Computed values

[DFT-PBEsol] In adatom on Au(100) (remark: the same calculation in r2SCAN+rVV10 missed its lab check on metal adatoms): adsorption energy from the free atom (negative if bound) = -3.531 eV